Simulation summary

Crystal; Case; Theory; Remark; Result
amorphous ZrO2 on an amorphous Al2O3 substrate; "Zr atom (bonded to 7 O at 2.03 to 2.60 Å; 2.4 Å from the defect's centre; 3.9 Å into the amorphous ZrO2 from the interface) at an O vacancy (charge 0; 4.1 Å into the amorphous ZrO2 from the interface) in a stack"; HSE06 ΔSCF; "atoms' shifts narrowly missed their lab check; one small model of the interface; includes a wider rearrangement of the stack"; ΔBE(Zr 3d) vs. the interior mean of defect-free amorphous ZrO2 -1.66 eV
zircon (ZrSiO4); H_i–V_O, charge +1, atom: Zr with 7 O at 2.04 to 2.28 Å and 1 H at 2.34 Å, 2.3 Å from the defect; HSE06 ΔSCF on r2SCAN geometries; "such values missed their lab check, which had only other elements; the H fills the vacancy"; EB(Zr 3d) − EB(Zr 3d, perfect crystal) 0.48 eV